Computed values

compound	space group	case	method	remark	result	lab value
Mn5Pd	P-3m1	-	DFT-PBE	doubtful: it includes the strain energy of another functional's geometry	formation energy 0.1 eV per atom	-
Sn2GeTe3	P-3m1	-	AM05	-	volume 30 Å³ per atom	-
BaPbSn₂O₆	P4/mmm	-	DFT-PBEsol	-	shear modulus (Hill average) 89.89 GPa; Young's modulus (Hill average) 226.2 GPa; elastic constant C11 282.3 GPa; elastic constant C12 94.77 GPa; elastic constant C13 90.85 GPa	-
Sc₂InN₃	C2/m	-	DFT-PBE	-	calculated band gap 1.0 eV	-
t-hafnium oxide	-	+2% uniaxial strain along [001], other dimensions held	HSE06@PBE	-	calculated smallest direct gap 6.529 eV	unstrained HfO2 (phase not stated): smallest direct gap 5.9 eV
LaZrNO₂	Pmma	-	DFT-PBE	doubtful	hole mass (harmonic mean over directions) 0.604 m_e	-
In2GaAlO6	R3	-	DFT-PBE	-	mean electron effective mass 0.22 electron masses	-
Ruddlesden-Popper Sr2ZrO4	I4/mmm	at 12 GPa	DFT-PBEsol	-	change in volume -7.576 %	-